PBEsol gives a neutral Si-site vacancy (next to 2 Si and 2 Te) in a sheet of Si2Te (supercell of 24 atoms) (remark: doubtful) a vacuum work function of 4.15 eV. r2SCAN predicts that a Pb-on-Ti substitution (14-fold site) in Ti4GeN2 (Cmcm, #63) (sublattice concentration 1/24) has a unit-cell edge length a of 3.139 Å, a b lattice parameter of 10.30 Å, a cell parameter along the c axis of 10.92 Å, an average bond length at the dopant site (2 nearest neighbors) of 2.420 Å and a ΔV_atom/V_atom of 2.487 %. r2SCAN gives W3Mo2Ge2Si8(0 0 1) (C2/m, #12) (11.4 Å slab) a vacuum work function of 4.19 eV. PBEsol gives a neutral As-on-Te antisite in IrAsTe (P21/c) (24-atom cell, from the pure elements) an energy of formation of 0.40 eV. HISS gives Zr4NiZn3(1 1 0) (P4/mmm, #123) (11.5 Å slab) a DOS within ~0.2 eV of EF of 0.663 states/eV per atom. LDA predicts that PdAuAl4(1 0 1) (P4/mmm, #123) (3.4 Å slab) has a calculated Eg of 0.00 eV. optPBE-vdW predicts that a (010) slab of Ti4Fe2As3 (film thickness ca. 11 Å, Miller–Bravais indices {10-10} in the hexagonal parent, Nb substitution at the outermost Ti positions) has a vacuum work function of 4.22 eV. r2SCAN+SOC predicts that Zr2S (P-3m1, #164) has a mean atomic volume of 20.3 Å³ per atom. HSE06 gives Hg3STe2(0 1 0) (Cmc21, #36) (3.8 Å slab) a calculated smallest valence-to-conduction band gap at the same k-point of 1.666 eV. HSE06 predicts that Ag2In2Sn(1 0 1) (P4/mbm, #127) (6.1 Å slab) (remark: doubtful) has a DOS within ~0.2 eV of EF of 0.304 states/eV per atom. MS-PBEl gives a Ta-on-Zr substitution (4-fold site) in Zr4GaC2 (Cmcm, #63) (sublattice concentration 1/24) a DOS within ~0.4 eV of EF of 0.482 states/eV per atom. PBEsol predicts that In2AlAs2Sb (Cm, #8) has a polycrystalline shear modulus in the Voigt-Reuss-Hill approximation of 27.27 GPa, a Hill-averaged Young's modulus of 70.14 GPa, a Poisson's ratio (Voigt–Reuss–Hill average) of 0.286, a Vickers hardness HV from an empirical formula of 4.117 GPa, a longitudinal sound speed in the polycrystalline material of 4.190 km/s and an aggregate shear-wave velocity VS of 2.293 km/s.